Simulation summary

Ni3Ti-type HfPd₃ (after r2SCAN structural relaxation) was studied in r2SCAN, where its ⟨vF⟩ equals 6.38 ×10⁵ m/s.
orthorhombic Lu₃Ru₂Ge₃ (Cmcm) (structure optimized with r2SCAN, axes chosen so that c > b > a) was studied in PBEsol, where its ⟨vF⟩ equals 3.38 ×10⁵ m/s.